Computed values

- Ge, S_{Ge}–B_{Ge} center, at the measured lattice, charge 0, spin 1/2, about Cs symmetry, nucleus: S with 1 B at 2.01 Å and 2 Ge at 2.46 Å, part of the defect, 2.96 Å from the atom with the most spin: DFT-HSE06 quadrupole coupling constant (QCC) eQV_zz/h for sulfur-33 21.8 MHz, asymmetry parameter of the electric-field-gradient (EFG) tensor 0.08, net spin within the atom's Voronoi cell 0.113 electrons, s contribution to the site's PAW-sphere spin magnetisation 0.021 electrons, spin-up minus spin-down p occupation in the atom's PAW sphere 0.060 electrons, integrated d spin density inside the atomic PAW sphere 0.002 electrons